Computed values

Eu3Pd4As4 (space group Pmmm) | r2SCAN meta-GGA | europium 5d density of states at the Fermi energy per eV per europium atom: 0.22 | europium 4f density of states at the Fermi energy per eV per europium atom: 1.55 | palladium 4d density of states at the Fermi energy per eV per palladium atom: 0.20 | arsenic 4s density of states at the Fermi energy per eV per arsenic atom: 0.017 | arsenic 4p density of states at the Fermi energy per eV per arsenic atom: 0.30
Sr2Pt (space group P-62m) | r2SCAN meta-GGA | strontium 4d density of states at the Fermi energy per eV per strontium atom: 0.17 | platinum 5d density of states at the Fermi energy per eV per platinum atom: 0.040
Tl₃Mn₂VTe₆ (space group C2/m, #12) | r2SCAN+rVV10 | thallium 6s density of states at the Fermi energy per eV per thallium atom: 0.068 | thallium 6p density of states at the Fermi energy per eV per thallium atom: 0.13 | manganese 3d density of states at the Fermi energy per eV per manganese atom: 0.21 | vanadium 3d density of states at the Fermi energy per eV per vanadium atom: 1.04 | tellurium 5s density of states at the Fermi energy per eV per tellurium atom: 0.013 | tellurium 5p density of states at the Fermi energy per eV per tellurium atom: 0.40
WRu₃ (space group Pmm2, #25) | r2SCAN meta-GGA | tungsten 5d density of states at the Fermi energy per eV per tungsten atom: 0.58 | ruthenium 4d density of states at the Fermi energy per eV per ruthenium atom: 0.83
TaNb₂Si₆ (space group C222, #21) | r2SCAN meta-GGA | tantalum 5d density of states at the Fermi energy per eV per tantalum atom: 0.67 | niobium 4d density of states at the Fermi energy per eV per niobium atom: 0.72 | silicon 3p density of states at the Fermi energy per eV per silicon atom: 0.11
Th2RuPt3Si4 (space group P-4m2) | r2SCAN meta-GGA | thorium 6d density of states at the Fermi energy per eV per thorium atom: 0.42 | thorium 5f density of states at the Fermi energy per eV per thorium atom: 0.21 | ruthenium 4d density of states at the Fermi energy per eV per ruthenium atom: 0.31 | platinum 5d density of states at the Fermi energy per eV per platinum atom: 0.099 | silicon 3p density of states at the Fermi energy per eV per silicon atom: 0.18
Ca₂Ni₃AuGe₄ (space group P4̄m2, #115) | r2SCAN meta-GGA | calcium 3d density of states at the Fermi energy per eV per calcium atom: 0.34 | nickel 3d density of states at the Fermi energy per eV per nickel atom: 0.55 | gold 5d density of states at the Fermi energy per eV per gold atom: 0.17 | germanium 4s density of states at the Fermi energy per eV per germanium atom: 0.031 | germanium 4p density of states at the Fermi energy per eV per germanium atom: 0.43
La₁₂GaSi₅ (space group Immm, #71) | r2SCAN meta-GGA | lanthanum 5d density of states at the Fermi energy per eV per lanthanum atom: 0.92 | lanthanum 4f density of states at the Fermi energy per eV per lanthanum atom: 0.081 | gallium 4s density of states at the Fermi energy per eV per gallium atom: 0.012 | gallium 4p density of states at the Fermi energy per eV per gallium atom: 0.23 | silicon 3p density of states at the Fermi energy per eV per silicon atom: 0.16
YIrAl4 (space group Cmcm) | r2SCAN meta-GGA | yttrium 4d density of states at the Fermi energy per eV per yttrium atom: 0.43 | iridium 5d density of states at the Fermi energy per eV per iridium atom: 0.25 | aluminum 3p density of states at the Fermi energy per eV per aluminum atom: 0.19
Sc2RuCu (space group P4/mmm) | r2SCAN meta-GGA | scandium 3d density of states at the Fermi energy per eV per scandium atom: 0.50 | ruthenium 4d density of states at the Fermi energy per eV per ruthenium atom: 0.30 | copper 3d density of states at the Fermi energy per eV per copper atom: 0.12
BaSn₄ (space group I4/mmm, #139) | r2SCAN meta-GGA | barium 5d density of states at the Fermi energy per eV per barium atom: 0.34 | tin 5s density of states at the Fermi energy per eV per tin atom: 0.095 | tin 5p density of states at the Fermi energy per eV per tin atom: 0.32
IrCuGe₄ (space group I4/mcm, #140) | r2SCAN meta-GGA | iridium 5d density of states at the Fermi energy per eV per iridium atom: 0.16 | copper 3d density of states at the Fermi energy per eV per copper atom: 0.044 | germanium 4s density of states at the Fermi energy per eV per germanium atom: 0.043 | germanium 4p density of states at the Fermi energy per eV per germanium atom: 0.11
Sc2MgPd2 (space group Immm) | r2SCAN meta-GGA | scandium 3d density of states at the Fermi energy per eV per scandium atom: 1.13 | palladium 4d density of states at the Fermi energy per eV per palladium atom: 0.12
TaVW3 (space group Cmcm) | r2SCAN meta-GGA | tantalum 5d density of states at the Fermi energy per eV per tantalum atom: 0.43 | vanadium 3d density of states at the Fermi energy per eV per vanadium atom: 0.55 | tungsten 5d density of states at the Fermi energy per eV per tungsten atom: 0.35
MnTiTe₄ (space group P2/m, #10) | r2SCAN+rVV10 | manganese 3d density of states at the Fermi energy per eV per manganese atom: 0.27 | titanium 3d density of states at the Fermi energy per eV per titanium atom: 0.70 | tellurium 5s density of states at the Fermi energy per eV per tellurium atom: 0.007 | tellurium 5p density of states at the Fermi energy per eV per tellurium atom: 0.35
Ca₂Os₂I (space group P6₃/mmc, #194) | r2SCAN+rVV10 | calcium 3d density of states at the Fermi energy per eV per calcium atom: 0.11 | osmium 5d density of states at the Fermi energy per eV per osmium atom: 0.34 | iodine 5p density of states at the Fermi energy per eV per iodine atom: 0.005
Pt5TlP (space group P4/mmm) | r2SCAN meta-GGA | platinum 5d density of states at the Fermi energy per eV per platinum atom: 0.18 | thallium 6s density of states at the Fermi energy per eV per thallium atom: 0.064 | thallium 6p density of states at the Fermi energy per eV per thallium atom: 0.12 | phosphorus 3p density of states at the Fermi energy per eV per phosphorus atom: 0.082
CrIrO₄ (space group P2/c, #13) | r2SCAN+U | chromium 3d density of states at the Fermi energy per eV per chromium atom: 0.30 | iridium 5d density of states at the Fermi energy per eV per iridium atom: 0.74 | oxygen 2p density of states at the Fermi energy per eV per oxygen atom: 0.22
BaCaSi₂ (space group Amm2, #38) | r2SCAN meta-GGA | barium 5d density of states at the Fermi energy per eV per barium atom: 0.47 | calcium 3d density of states at the Fermi energy per eV per calcium atom: 0.25 | silicon 3p density of states at the Fermi energy per eV per silicon atom: 0.16
Cu₂Au₃Al (space group Cmmm, #65) | r2SCAN meta-GGA | copper 3d density of states at the Fermi energy per eV per copper atom: 0.10 | gold 5d density of states at the Fermi energy per eV per gold atom: 0.078 | aluminum 3p density of states at the Fermi energy per eV per aluminum atom: 0.32
Cu₅Te₆ (space group C2/m, #12) | r2SCAN meta-GGA | copper 3d density of states at the Fermi energy per eV per copper atom: 0.21 | tellurium 5s density of states at the Fermi energy per eV per tellurium atom: 0.013 | tellurium 5p density of states at the Fermi energy per eV per tellurium atom: 0.73
Sr3Zn2Bi4 (space group C2/m) | r2SCAN+rVV10 | strontium 4d density of states at the Fermi energy per eV per strontium atom: 0.10 | zinc 3d density of states at the Fermi energy per eV per zinc atom: 0.006 | bismuth 6s density of states at the Fermi energy per eV per bismuth atom: 0.008 | bismuth 6p density of states at the Fermi energy per eV per bismuth atom: 0.28
Co2Ni5Cu2 (space group C2/m) | r2SCAN meta-GGA | cobalt 3d density of states at the Fermi energy per eV per cobalt atom: 0.93 | nickel 3d density of states at the Fermi energy per eV per nickel atom: 0.77 | copper 3d density of states at the Fermi energy per eV per copper atom: 0.21
La₂Pd₄Sn₃Bi (space group P4̄m2, #115) | r2SCAN meta-GGA | lanthanum 5d density of states at the Fermi energy per eV per lanthanum atom: 0.86 | lanthanum 4f density of states at the Fermi energy per eV per lanthanum atom: 0.11 | palladium 4d density of states at the Fermi energy per eV per palladium atom: 0.30 | tin 5s density of states at the Fermi energy per eV per tin atom: 0.056 | tin 5p density of states at the Fermi energy per eV per tin atom: 0.61 | bismuth 6s density of states at the Fermi energy per eV per bismuth atom: 0.12
CuAu5 (space group Cmmm) | r2SCAN meta-GGA | copper 3d density of states at the Fermi energy per eV per copper atom: 0.092 | gold 5d density of states at the Fermi energy per eV per gold atom: 0.090
LaZnSb (space group P3m1, #156) | r2SCAN+rVV10 | lanthanum 5d density of states at the Fermi energy per eV per lanthanum atom: 0.041 | lanthanum 4f density of states at the Fermi energy per eV per lanthanum atom: 0.008 | zinc 3d density of states at the Fermi energy per eV per zinc atom: 0.00 | antimony 5s density of states at the Fermi energy per eV per antimony atom: 0.003 | antimony 5p density of states at the Fermi energy per eV per antimony atom: 0.007
Y2InAs (space group R-3m) | r2SCAN+rVV10 | yttrium 4d density of states at the Fermi energy per eV per yttrium atom: 0.46 | indium 5s density of states at the Fermi energy per eV per indium atom: 0.022 | indium 5p density of states at the Fermi energy per eV per indium atom: 0.53 | arsenic 4s density of states at the Fermi energy per eV per arsenic atom: 0.003 | arsenic 4p density of states at the Fermi energy per eV per arsenic atom: 0.079
Ca₂AgAuSb₂ (space group Pm, #6) | r2SCAN+rVV10 | calcium 3d density of states at the Fermi energy per eV per calcium atom: 0.010 | silver 4d density of states at the Fermi energy per eV per silver atom: 0.002 | gold 5d density of states at the Fermi energy per eV per gold atom: 0.002 | antimony 5s density of states at the Fermi energy per eV per antimony atom: 0.00 | antimony 5p density of states at the Fermi energy per eV per antimony atom: 0.014
Sr₂Pt₇Al₁₂ (space group P6̄, #174) | r2SCAN meta-GGA | strontium 4d density of states at the Fermi energy per eV per strontium atom: 0.35 | platinum 5d density of states at the Fermi energy per eV per platinum atom: 0.18 | aluminum 3p density of states at the Fermi energy per eV per aluminum atom: 0.34
Li₅Cu₄P₆ (space group Immm, #71) | r2SCAN meta-GGA | copper 3d density of states at the Fermi energy per eV per copper atom: 0.15 | phosphorus 3p density of states at the Fermi energy per eV per phosphorus atom: 0.38
Ca₂La₃YTe₆ (space group C2/m, #12) | r2SCAN+rVV10 | calcium 3d density of states at the Fermi energy per eV per calcium atom: 0.22 | lanthanum 5d density of states at the Fermi energy per eV per lanthanum atom: 1.08 | lanthanum 4f density of states at the Fermi energy per eV per lanthanum atom: 0.18 | yttrium 4d density of states at the Fermi energy per eV per yttrium atom: 0.94 | tellurium 5s density of states at the Fermi energy per eV per tellurium atom: 0.003 | tellurium 5p density of states at the Fermi energy per eV per tellurium atom: 0.071
Y₂Ni₂Pt₅Cu (space group P4/mbm, #127) | r2SCAN meta-GGA | yttrium 4d density of states at the Fermi energy per eV per yttrium atom: 0.25 | nickel 3d density of states at the Fermi energy per eV per nickel atom: 0.79 | platinum 5d density of states at the Fermi energy per eV per platinum atom: 0.38 | copper 3d density of states at the Fermi energy per eV per copper atom: 0.13